How well do first-principles methods describe URuSn (P-62m)?

Band gap: measured: 0 eV (ZrNiAl type, a metal, no gap) | calculated: LDA 0.00 eV; HSE06 0.00 eV; r2SCAN 0.00 eV; PBEsol+SOC 0.00 eV; OFR2 0.00 eV; PBEsol 0.00 eV
Lattice constant c: measured: 3.961 Å (Fe2P type, X-ray diffraction) | calculated: PBEsol 3.957 Å
Lattice constant a: measured: 7.369 Å (Fe2P type, X-ray diffraction) | calculated: PBEsol 7.225 Å